Within r²SCAN+rVV10 shifted to the HSE06 gap, TlPbInBr<sub>6</sub> (#163) is found to have a direct absorption edge (α = 1 μm⁻¹) of 3.44 eV, a calculated absorption onset energy minus bandgap of 0.36 eV, a direct absorption edge (α = 10 μm⁻¹) of 3.57 eV, an α<sub>dir</sub>(589 nm) of 0.00 per μm and an ideal solar cell efficiency η (thickness L = 0.5 μm, direct absorption) of 1.4 %.